Calculated properties

Compound	Symmetry	System	Functional	Remark	Result
La3MnGaSe7	P63, hexagonal	-	DFT-LDA	not the ground state	calculated widest gap near the Fermi level 0.692 eV; calculated gap between filled and empty levels 0.692 eV
Sr2Zn3Ga5	P-4m2	-	r²SCAN+D3(BJ)-ATM	doubtful	density of states within about 0.4 eV of the Fermi level 0.296 states/eV per atom
NbV4Mn5	P4/mmm	(101) surface, 5.6 Å film	r2SCAN meta-GGA	-	work function 3.9 eV
GaAl3Sb4	Pm, monoclinic	neutral gallium vacancy (V(Ga)), 32-atom simulation cell, with respect to the elemental phases	r2SCAN meta-GGA	-	formation energy 2.9 eV
K2CaSn2S4	C2/m, monoclinic	-	r2SCAN meta-GGA	-	mean electron effective mass 0.46 m_e
Na3Ca3InP4	P63mc	-	r²SCAN+D4	-	calculated widest gap near the Fermi level 1.289 eV; calculated gap between filled and empty levels 1.289 eV
TlCdSbCl6	P312	(11-20) surface, 10.2 Å film	DFT (PBEsol)	-	electron affinity 3.7 eV
Sn5Ge3Si4	P3m1	Al substituting for Ge (next to 3 Ge and 1 Sn), 1 in 9	DFT (PBEsol)	doubtful	substitution energy 0.2 eV
Ag3PTe4	Pmn21, orthorhombic	-	GAM	doubtful: it includes the strain energy of another functional's geometry	formation energy 0.1 eV/atom
Hf3V8Mo	Cm, monoclinic	neutral hafnium vacancy (Vac(Hf)) (next to 3 Hf, 1 Mo and 12 V), 36-atom simulation cell, with respect to the elemental phases	HSE06 hybrid DFT	doubtful: it includes the strain energy of another functional's geometry	formation energy 3.4 eV
Y3AgIn3Ge2	P31m, trigonal	neutral native silver interstitial (Ag(i)), 27-atom simulation cell, with respect to the elemental phases	r2SCAN meta-GGA	-	formation energy 2.9 eV
WIr	P4/mmm, tetragonal	(110) surface plane, thickness t = 9.7 Å	r2SCAN meta-GGA	-	density of states within about 0.2 eV of the Fermi level 0.764 states/eV per atom